[RPBE//rev-vdW-DF2] CH3CH(CH3)OH on Ir(111) with 2.5 Me-amd nm⁻² preadsorbed, 1.61 nm² cell, Me-amd: N,N'-dimethylacetamidinate (remark: the same calculation in rev-vdW-DF2 missed its lab check on clean surfaces): energy of adsorption (negative = exothermic) = 0.34 eV
[r2SCAN+rVV10] CH4 adsorbed on bare β-Si3N4(10-10), coverage 0.76 per nm², intact (remark: not checked against measurements): adsorption energy, defined as E(adsorbate/surface) − E(surface) − E(free adsorbate) = -0.26 eV
[r2SCAN+rVV10//rev-vdW-DF2] MoF6 adsorbed on the Si-terminated (110) face of Mo3Si after preadsorption of 5.9 CH3 species per nm², in-plane cell area 1.35 nm² (remark: the same calculation in rev-vdW-DF2 missed its lab check on clean surfaces; the layer rearranges into a higher form than its reference, and a lower one may exist): energy of adsorption (negative = exothermic) = -2.47 eV, adsorption energy relative to that on the clean surface (positive = destabilized) = 0.12 eV
[ωB97M-V//r2SCAN+rVV10] OH adsorbed on AlN(10-10), with one F on each top Al and one H on each top N, coverage 1.08 per nm², intact (remark: not checked against measurements; a bond of the surface opens): adsorption energy, defined as E(adsorbate/surface) − E(surface) − E(free adsorbate) = -0.68 eV
[r2SCAN+rVV10//rev-vdW-DF2] atomic I adsorbed on Si-terminated NiSi2(111) precovered with 1.7 PF3 per nm², 1.15 nm² cell (remark: the same calculation in rev-vdW-DF2 missed its lab check on clean surfaces; an adsorbed state may be short-lived): energy of adsorption (negative = exothermic) = -2.68 eV, adsorption energy relative to that on the clean surface (positive = destabilized) = -0.09 eV
[rev-vdW-DF2] HI(ads) on TaSi2(10-12) with Si termination and a precoverage of 7.9 Si/nm², in-plane cell area 1.53 nm² (remark: this method missed its lab check on clean surfaces): energy of adsorption (negative = exothermic) = -0.38 eV, adsorption energy relative to that on the clean surface (positive = destabilized) = -0.04 eV
[optB88-vdW//rev-vdW-DF2] Rh(EtCp)(cod) adsorbed on Rh(211) precovered with 7.9 O per nm², 1.78 nm² cell, cod: 1,5-cyclooctadiene (remark: the same calculation in rev-vdW-DF2 missed its lab check on clean surfaces): energy of adsorption (negative = exothermic) = -1.83 eV
[RPBE//rev-vdW-DF2] SiH3CH3 on Si-terminated tetragonal WSi2(112) in the presence of preadsorbed bromine (6.4 × 10¹⁴ atoms/cm²), in-plane cell area 1.24 nm² (remark: the same calculation in rev-vdW-DF2 missed its lab check on clean surfaces; the surface itself rearranges; the layer has a lower arrangement that the search missed): energy of adsorption (negative = exothermic) = 0.14 eV, adsorption energy relative to that on the clean surface (positive = destabilized) = -0.01 eV
[RPBE-D3//r2SCAN+rVV10] GaMe3 adsorbed on bare tetragonal SrTiO3(001), SrO-ended, 0.83 intact molecules per nm² (remark: not checked against measurements; the real surface's reconstruction is left out): adsorption energy, defined as E(adsorbate/surface) − E(surface) − E(free adsorbate) = -2.09 eV
[RPBE//rev-vdW-DF2] Mo(PhEt)2 adsorbed on Mo(321) precovered with 7.8 H per nm², 1.67 nm² cell, PhEt: ethylbenzene (remark: the same calculation in rev-vdW-DF2 missed its lab check on clean surfaces; an adsorbate's ring lies on the surface, and has nearly left its metal): energy of adsorption (negative = exothermic) = -1.70 eV, adsorption energy relative to that on the clean surface (positive = destabilized) = 1.19 eV
[optB88-vdW//rev-vdW-DF2] RuCp2 adsorbed on Ru(0001) precovered with 10.1 O per nm², in-plane cell area 1.59 nm² (remark: the same calculation in rev-vdW-DF2 missed its lab check on clean surfaces): energy of adsorption (negative = exothermic) = -1.17 eV, adsorption energy relative to that on the clean surface (positive = destabilized) = -0.11 eV
[ωB97M-V//r2SCAN+rVV10] SF6 on the α-cristobalite SiO2(101) facet with 4.9 F atoms per nm², 0.61 intact molecules per nm² (remark: not checked against measurements): adsorption energy, defined as E(adsorbate/surface) − E(surface) − E(free adsorbate) = -0.26 eV